Computed values

With r2SCAN, we obtain for SnGe5SeTe5 (No. 8) (-1.5% [001] uniaxial strain) a calculated band gap of 0.42 eV.